Q: What does HISS give for a vacancy of O in monoclinic HfO2 (P21/c) (on the O site with 3 Hf neighbours at a mean 2.08 Å, net spin 1 μB at charge +1 and 0 μB at charge 0, in a metastable form at charge 0) (remark: such barriers missed their lab check, and real ones can be far lower)?
A: The classical electron-capture energy barrier from the crossing of the configuration-coordinate curves, initial charge +1 is 0.16 eV and the Marcus-theory energy barrier to electron capture, initial charge +1 is 0.11 eV.